Computed values

crystal	space group	theory	remark	top zone-centre optical mode [1/cm]
Sr2YScPd4Zn4	C2/m	PBEsol	without LO-TO splitting	212